Calculated properties

| compound | system | functional | remark | result |
|---|---|---|---|---|
| fcc Cu(210) with a flat, clean surface | primitive surface cell | r2SCAN + Boltzmann transport | this method missed its lab check | diffuse scattering fraction 1 - p (0 for specular scattering) 0.498; ⟨Δρ·d⟩ per surface, average over current directions, thick film 6.32 μΩ cm nm; Δρ·d per surface, thick-film limit, I ∥ [001] 7.46 μΩ cm nm; Δρ·d per surface, thick-film limit, I ∥ [1-20] 5.19 μΩ cm nm; diffuse fraction (1 − p) for the unrelaxed atomic positions, 0 for mirror-like reflection 0.510; (ρ − ρ_bulk)·d per surface of a thick film in the fully diffuse limit 12.70 μΩ cm nm |
| hcp Ru(10-11) with one adsorbed O atom per cell | cut with its top layer 0.34 Å above the next, 105 Å² surface cell | r2SCAN + Boltzmann transport | this method missed its lab check | diffuse scattering fraction 1 - p (0 for specular scattering) 0.660; ⟨Δρ·d⟩ per surface, average over current directions, thick film 5.95 μΩ cm nm; Δρ·d per surface, thick-film limit, I ∥ [1-210] 5.65 μΩ cm nm; Δρ·d per surface, thick-film limit, I ∥ [10-1-2] 6.25 μΩ cm nm; per-defect diffuse scattering cross section 14.5 Å²; increase in ρt over the clean surface, normalized to 1 defect per nm² 1.31 μΩ cm nm |
| H/Mo(211) (bcc) with one H adatom per cell | 146 Å² surface cell | LAK + Boltzmann transport | the same calculation in r2SCAN missed its lab check | diffuse scattering fraction 1 - p (0 for specular scattering) 0.432; ⟨Δρ·d⟩ per surface, average over current directions, thick film 5.12 μΩ cm nm; Δρ·d per surface, thick-film limit, I ∥ [1-1-1] 4.43 μΩ cm nm; Δρ·d per surface, thick-film limit, I ∥ [01-1] 5.82 μΩ cm nm; per-defect diffuse scattering cross section 9.9 Å²; increase in ρt over the clean surface, normalized to 1 defect per nm² 1.18 μΩ cm nm |